Simulation summary

[ωB97M-V//r2SCAN+rVV10] amorphous SiO2 surface bearing 4.1 OH groups per nm², reaction O-H* + HfCl4 → O-HfCl3* + HCl at a full inhibitor layer of 1,3-dimethylimidazol-2-ylidene (bound by IMe + H* → C5H9N2*; 0.7 per nm²), 1.45 nm² cell (remark: not checked against measurements; one patch of a glass that a learned potential made; the slab has a lower form): ΔETS (vs. separated reactants) = -1.61 eV, Ea from the adsorbed state = 0.91 eV, ΔE‡ shift of the TS level by the inhibitor (inhibited − uninhibited, best site on each) = -0.90 eV, ΔE, separated reactants → adsorbed products = -2.04 eV, reaction energy from the separated reactants to the separated products = -1.68 eV